First-principles data

* BaGd2ZnO5 (Pnma): BLYP calculated direct band gap 2.67 eV
* Mn7SiO12 (I41/acd): PBE+D3 (remark: D3 may have made this false) calculated direct band gap 0.21 eV
* B3 AlP: HSE06+D3 calculated direct band gap 4.45 eV [measured: smallest direct gap 3.63 eV (zincblende, at zone centre, extrapolated to 0 K)]
* α-CuN3, r²SCAN-relaxed geometry: LC-ωPBE calculated direct band gap 6.94 eV [measured: band gap 4.17 eV]